When a (11-20)-oriented surface of Zn4RhIrSi2 (P-6m2, #187) (10.1 Å thin film) is calculated with DFT-LDA, the near-Fermi-level density of states (DOS, window half-width ≈ 0.2 eV) is 0.321 states/eV per atom. We ran r2SCAN+SOC on the v_Rh⁰ defect in Ga3RhLa4 (Pmm2, #25) (32-atom supercell, referenced to the pure elements) (remark: doubtful: it includes the strain energy of another functional's geometry) and found that its formation energy E_f is 1.93 eV. When SnNi2Se2S (C2/m) is calculated with r²SCAN, the near-Fermi-level density of states (DOS, window half-width ≈ 0.4 eV) is 0.533 states/eV per atom, the G_VRH is 29.12 GPa, the Young's modulus (Voigt–Reuss–Hill average) is 75.83 GPa, the highest Γ-point phonon frequency of the simulation cell is 326.9 cm⁻¹, the excess enthalpy over a mechanical mixture of P-3m1 SnNi2Se3 and P-3m1 SnNi2S3 is 18.18 meV per atom and the VRH Poisson's ratio is 0.302. We ran r2SCAN+SOC on the v_Cu⁰ defect (next to 4 Al, 4 Cu and 4 Nb) in Al3Cu3NbTa (P4mm, #99) (32-atom supercell, referenced to the pure elements) (remark: doubtful: it includes the strain energy of another functional's geometry) and found that its formation energy E_f is 1.43 eV. We ran optB88-vdW on the (110) surface of Ir2Ni (Immm) (13.0 Å film) and found that its near-Fermi-level density of states (DOS, window half-width ≈ 0.2 eV) is 1.211 states/eV per atom. When a (010)-oriented surface of Zr6N5O (C2/m, #12) (9.7 Å thin film) is calculated with GGA-PBEsol, the E_vac − EF is 3.34 eV. When Nb2Ti3Ge3 (P6_3/mcm, #193) is calculated with OFR2, the near-Fermi-level density of states (DOS, window half-width ≈ 0.4 eV) is 0.711 states/eV per atom. When PtNi2Zr5 (P-4m2, #115) is calculated with SevenNet-0 (machine-learned potential), the elastic stiffness constant C44 is 8.87 GPa, the highest Γ-point phonon frequency of the simulation cell is 236.4 cm⁻¹, the VRH Poisson's ratio is 0.418, the longitudinal wave speed cL in a polycrystal is 4.055 km s⁻¹, the transverse elastic wave velocity in the polycrystal is 1.523 km s⁻¹ and the Debye temperature from elastic constants is 195.4 K. We ran PET-OMAD-S (machine-learned potential) on PdPtMg2 (Cmmm, #65) and found that its incompressibility is 114 GPa. We ran GGA-PBEsol on La4N2SSe2 (C2/m) (remark: without LO-TO splitting) and found that its highest Γ-point phonon frequency is 559 cm⁻¹. We ran HSE on delafossite CuInO2 (R-3m) and found that its theoretical widest gap in the density of states around EF is 1.683 eV and its theoretical highest occupied to lowest unoccupied eigenvalue gap is 1.683 eV. We ran DFT-LDA on MnRhSb (F-43m) and found that its theoretical E_gap is 0.00 eV. We ran GGA-PBEsol on a (11-20)-oriented surface of Nb2Ta2CN (P3m1, #156) (7.8 Å thin film) and found that its E_vac − EF is 3.59 eV. When a (010)-oriented surface of FeTi5N6 (C2/m, #12) (13.4 Å thin film) is calculated with GGA-PBEsol (remark: not the ground state), the E_vac − EF is 3.50 eV. When BiOsBaO6 (P312, #149) is calculated with r²SCAN, the near-Fermi-level density of states (DOS, window half-width ≈ 0.4 eV) is 0.294 states/eV per atom, the spin polarization near EF is 87.72 % and the max. atomic spin moment ms is 0.620 μ_B. We ran GGA-PBEsol on a (10-11)-oriented surface of Fe6V7 (R-3m, #166) (11.9 Å thin film) (remark: doubtful) and found that its theoretical E_gap is 0.00 eV.